HSE06 hybrid DFT gives Pr3OsO7 [Cmcm] an energy of formation of -2.7 eV per atom.
r2SCAN+rVV10, against HSE06's band edges predicts that a H_i center in rhombohedral ordered GeTe0.25Se0.75 [R3m, No. 160] has a defect's deepest level, from the nearer band edge of 0.09 eV, a defect's donor level, below the conduction-band bottom of 0.28 eV, a defect's acceptor level, above the valence-band top of 0.09 eV and a formation energy of interstitial H⁺ at the valence-band top of 1.48 eV.
r2SCAN+rVV10 predicts that cubic ordered Ge0.25Si0.75Te [Pm-3m, No. 221] has a density of 5.64 g/cm³, an energy above competing phases of 272 meV/atom, a cohesive energy of 3.37 eV/atom and a states at Fermi level of 0.12 per eV per atom.
r2SCAN meta-GGA predicts that tetragonal Cu4MnTe4 [I-42m, No. 121] has a largest atomic moment of 4.03 μB, a magnetisation of 0.20 T, a size of the spin polarisation at Fermi level of 30 % and a lead of parallel spins over the best other order of 32 meV per magnetic atom.
r2SCAN meta-GGA gives orthorhombic Hf7Cu10 [Cmce, No. 64] a bulk modulus of 147 GPa.
HSE06+D3 gives tetragonal CuHgTe2 [I-42d, No. 122] a volume of 28 Å³ per atom.
r2SCAN+U predicts that bartelkeite (PbFeGe3O7(OH)2·H2O) has a density of 5.31 g/cm³ and an energy above competing phases of -15 meV/atom.
r2SCAN+rVV10 gives the (100) surface plane of zircon-type LuPO4 [I41/amd, No. 141] a semilocal electron affinity of 1.30 eV and a semilocal ionisation energy of 8.17 eV.
r2SCAN+rVV10 predicts that Ag2CdSiTe2Se2 [C2] has a density of 5.73 g/cm³, an energy above competing phases of 60 meV/atom and a cohesive energy of 3.15 eV/atom.
r2SCAN+rVV10 gives the (210) surface plane of cubic HfTc2Sb [Fm-3m, No. 225] a surface energy of 2.5 J/m².
r2SCAN meta-GGA predicts that the (111) surface of NdPt3 [Pm-3m] has a surface energy of 1.5 J/m².
r2SCAN+rVV10 predicts that the (10-1) surface plane of monoclinic BiIn7Se20 [Cm, No. 8] has a surface energy of 0.1 J/m².